Calculated properties

SiPb (#119)
functional: DFT (PBE)
ΔE_f: 0.58 eV atom⁻¹

ScAl3N4 (Pm)
functional: DFT (PBE)
ΔE_f: -1.41 eV atom⁻¹

Pb2SbTaO6 (#25)
functional: r2SCAN+rVV10
remark: doubtful: it includes the strain energy of another functional's geometry
ΔE_f: -1.90 eV atom⁻¹

HfSnSSe3 (P3m1)
functional: DFT-LDA
ΔE_f: -0.87 eV atom⁻¹